Simulation summary

compound, symmetry, system, theory, remark, result
Si3H8 adsorption on Ru/Si-terminated CsCl-type RuSi(110), -, -, rev-vdW-DF2, an adsorbate has partly split, "nearest surface Ru distance from adsorbate Si 2.41 Å; nearest surface Ru distance from adsorbate H 1.74 Å; longest Si-H bond length in the adsorbate 1.70 Å; r_max(Si–Si), adsorbate-internal bonds 2.87 Å"
As dangling bond (backed by two Ga and one As) near the interface of Al2O3 on As-terminated GaAs(001), -, "1.6 Å into the GaAs from interface 2, the lower As-terminated (001) face of GaAs against Al2O3, total charge 0, reaction: among the atoms of As• + H2O, a step that breaks Ga-As and O-H and forms As-H and Ga-O", r²SCAN, one path at one site in one model; a more direct path may be much lower; only H's modes are counted; not checked against measurements, "change in forward barrier height due to zero-point energy, for hydrogen -0.165 eV; ZPE correction to the forward barrier (D) -0.116 eV; ZPE(transition state) − ZPE(final state) for hydrogen -0.058 eV; ΔZPE of the reverse barrier with deuterium -0.041 eV; reaction-energy shift from zero-point motion for ¹H -0.107 eV; zero-point energy correction to the reaction energy, with deuterium -0.075 eV"
hexagonal zinc metal, P6_3/mmc, I1 stacking fault on (0001), r²SCAN, rough, expansion normal to the fault plane -0.11 Å
C2H4* dissociation to CH2CH* + H* on CH3C/Ir(111) with 3.9 CH3C species/nm², -, cell cross-section 1.03 nm^2, harmonic transition-state theory on r²SCAN+rVV10//rev-vdW-DF2, the same calculation in rev-vdW-DF2 missed its lab check on clean surfaces' barriers; any barrier to entering the layer is left out, "log10 of the reactive sticking coefficient at 300 °C, neglecting site blocking by the layer 0.0"
"amorphous multicomponent oxide with In, Ga and Zn cations in a mole ratio of 1:2:1", -, "O atom (bonded to 1 In, 1 Ga and 1 Zn; to 2 In, 1 Ga and 1 Zn without the defect; 3.02 Å from the defect) at an O vacancy (charge +2; the missing O was bonded to 3 Ga; nearest metals Ga at 2.5 Å, Ga at 2.7 Å, Ga at 3.3 Å, Zn at 3.3 Å and Zn at 3.4 Å)", HSE06 on r²SCAN geometries, "such values missed their lab check; a learned potential made the glass; includes a lasting rearrangement of the glass; the sign means little, as η is near 1", ¹⁷O quadrupolar coupling constant C_Q 4.24 MHz
gaseous Nb(O)H2, -, name: dihydridooxoniobium, PBE0-D3(BJ)//ωB97X-D3(BJ), not checked against measurements, vertical ionisation energy (VIE) 8.44 eV; vertical electron affinity 0.97 eV; adiabatic electron affinity EA_ad 1.50 eV; anion VDE 1.96 eV
CHCHC(O)CHCC adsorbed on the Rh(211) surface, -, -, rev-vdW-DF2, this method missed its lab check, E_f [CH4(g)/H2O(g)/H2(g) reference] 6.45 eV
"acetylacetone (enol) adsorbed on fluorinated α-Al2O3(0001), with 15.3 bridging F per nm²", -, "intact molecule, surface coverage 0.73 nm^-2", ωB97M-V//r²SCAN+rVV10, not checked against measurements, binding energy to the surface (negative if bound) -0.51 eV
Si(001)-(2×1) with all other surface sites capped by H, -, "reaction SnH4(g) → SnH3* + H* (dissociative adsorption; SnH3 goes to the Ge atom and H to the Si atom) at the two atoms of one dimer (bare Si and bare Ge), periodic surface cell, 2.36 nm²", ωB97M-V//r²SCAN+rVV10 with a CCSD(T) cluster correction, r2SCAN+rVV10 missed its lab check on barriers, energy barrier measured from the adsorbed state 0.13 eV; TS energy vs. separated reactants -0.55 eV; reverse barrier 2.08 eV; overall energy barrier (largest rise from any state to a later one) 0.13 eV
Σ57 (558)[1-10] symmetric tilt grain boundary in bcc Mo, -, -, r²SCAN, this method missed its lab check, γ_GB 1.751 J m-2; excess volume per unit area 0.15 Å
gaseous CuCl(NMe3), -, name: chloro(trimethylamine)copper, ωB97X-D3(BJ), -, stockholder (Hirshfeld) charge on Cu 0.24 e; stockholder (Hirshfeld) charge on Cl -0.48 e; Hirshfeld charge on the trimethylamine ligand 0.24 e
t-phase Hf0.5Zr0.5O2 (space group P42/nmc) with 6.25 cation% Si, -, "lattice-matched to the polar phase's (111) plane under -2% biaxial strain, own minimum-energy orientation, cation disorder from a single Hf15Zr15Si2O64 SQS", r²SCAN+rVV10, "the tetragonal cell is distorted, and is tetragonal only on average", crystallographic density 7.979 g cm⁻³; effective polar-mode frequency 265 cm-1
zinc-blende boron monophosphide, -, substitutional Ti on the B site (Ti_{B}), DD-RSH-CAM, -, "r_min(Ti–P), charge state q = +1 2.20 Å; Ti off-site displacement, q = +1 0.87 Å; r_min(Ti–P), charge state q = 0 2.21 Å; Ti off-site displacement, q = 0 1.12 Å"
bare Ag(111) surface, -, "ordered monolayer of the carboxylic acid C9H18O2 (R-COOH → RCOO* + ½ H2, R = octyl), 5.56 molecules/nm², 2 per cell", optB88-vdW on rev-vdW-DF2 geometries, not checked against measurements, "average reaction energy per adsorbate (uncoated surface and gas as reference, negative = favourable) -1.29 eV"
the reaction Ti(cyclo[CCHCHCHCHCH])(C6H6)* → Ti(C6H6)* + cyclo[CCHCHCHCHCH]* on Al-terminated Al3Ti(110), -, -, RPBE//rev-vdW-DF2, this method puts whole depositions too far uphill, "surface reaction energy ΔE, each adsorbate in its own cell -0.68 eV"
amorphous InGaZnO4 of low density (4.75 g/cm³), -, "O atom (bonded to 1 In and 2 Ga; 3.52 Å from the defect) at an O vacancy holding one H (charge +1; as H on metal; the missing O was bonded to 2 In and 1 Ga; nearest metals Ga at 1.9 Å, In at 2.4 Å, In at 2.9 Å, Zn at 3.3 Å and Zn at 4.0 Å)", r²SCAN, "not checked against measurements; a learned potential made the glass; without the cell's charged background, about 0.2 eV higher per unit of positive charge; with the core hole its sign may differ", "O 1s binding energy shift without final-state effects, relative to the O average in the defect-free film 0.50 eV; initial-state O 1s core-level binding energy shift relative to the same atom in the defect-free structure -0.06 eV"
cubic SrTiO3, Pm-3m, Fe on Ti's site, DD-RSH-CAM, this charge state isn't settled, "r_min(Fe–O), charge state q = -2 2.05 Å; Fe off-site displacement, q = -2 0.00 Å"
argutite (germanium oxide), -, "N–vacancy complex (N_{O}–V_{O}), lowest-energy configuration for each charge state", HSE06, not checked against measurements, "lowest principal value of the force dipole tensor at defect charge q = -1, Fermi level at the top of the valence band (positive when it dilates the crystal) -1.5 eV; intermediate principal component of the defect elastic dipole in charge state -1, Fermi energy at the valence-band maximum, positive for a defect that expands the host 6.2 eV; elastic dipole tensor, max. principal value (q = -1, E_F at VBM, > 0 for expansion) 10.7 eV"
"ZnO(10-10) (wurtzite, P6_3mc, bare surface)", -, "ligand transfer O* + Hacac → O-H* + acac*, which hands acac to a top Zn atom (originally bonded to 3 O), 1.34 nm^2 surface supercell", ωB97M-V//r²SCAN+rVV10, not checked against measurements, "adsorption energy before reaction (negative if bound) -1.53 eV; product energy with respect to the separated reactants -2.13 eV; reaction energy (from the separated reactants to the product, in the surface's lowest form found) -2.51 eV"
Co adatom on suspended graphene with a V_4 vacancy (a C atom plus its three nearest neighbours), -, -, r²SCAN+rVV10, this method missed its lab check, "depth of the deepest binding site below the free-atom energy (positive if bound) 3.94 eV; adsorption energy at the most stable site relative to bulk Co, negative if more stable than the bulk 0.95 eV; energy of the lowest-energy site referenced to the adatom on the pristine sheet -3.12 eV"
amorphous SiBCN with 8% H (modelled as Si28B24N54C8H10), -, "reaction B-N + NH3 → B-NH2 + H-N of one molecule with one B-N bond, at one 1.51 Å bond picked for a low product, with the attacked B bonded to 3 N, and the leaving N to 1 B and 2 Si at angles of 96° and 105° to the bond", r²SCAN+rVV10, not checked against measurements; the glass is a bond-switching model; this glass's gap and easiest reactions may be those of defects, energy of the pre-reaction complex relative to the gas-phase molecule and the bare glass -0.66 eV
3C-carborundum, -, Ar interstitial (Ar_{i}), r²SCAN with HSE06 band edges, the carriers may be the host's own; a lower state may be missing; such peaks were too low in GaN, peak photon energy emitted if hole capture by the +1 charge state is radiative 1.09 eV
N2 adsorbed on Ru(0001) precovered with 7.9 CO per nm², -, 1.02 nm² cell, optB88-vdW//rev-vdW-DF2, the same calculation in rev-vdW-DF2 missed its lab check on clean surfaces, ΔE_ads (negative for stable adsorption) -0.45 eV; change in E_ads with respect to the pristine surface (positive = less strongly bound) 0.28 eV
Si–Si bond oxidation by H2O2 in water (SiH(GeH3)(SiH3)-SiH3 cluster model of SiGe), -, "3 extra explicit H2O, [etchant] = 1 M, multistep oxidation pathway", ωB97M-V/C-PCM//B3LYP-D4, this method missed its lab check, "G_rel of the reactant complex (RC) at 25 °C, with the infinitely separated reactants set to zero 40.1 kJ mol⁻¹; Gibbs activation energy ΔG‡ of TS1 measured from the separate reactants (2 H transfers with formation of the Si-O bond, 25 °C) 117.1 kJ mol⁻¹; free energy ΔG_int at 25 °C of the reaction intermediate prior to bond scission relative to the free reactants 116.8 kJ mol⁻¹; ΔG(TS2) vs. separated reactants (Si–O formation, Si–Si and O–O scission, H transfer, 25 °C) 144.7 kJ mol⁻¹; ΔG(separated reactants → product complex) at 25 °C -442.9 kJ mol⁻¹"